Calculations on a surface Hf atom (bonded to 6 O, and to N of the adsorbate; 3.2 Å below the adsorbate-free surface's top heavy atom) beside intact adsorbed HNMe2 on amorphous HfO2 surface with OH at an areal density of 6.7 nm⁻² (surface coverage 0.84 nm⁻²) with PBEsol ΔSCF on r2SCAN+rVV10 geometries (remark: its lab check passed, but had no case like this; one small patch, and a learned potential made the glass; less sure for a transition metal in a compound) yield a XPS chemical shift of Hf 4f7/2 from the substrate component of 0.16 eV.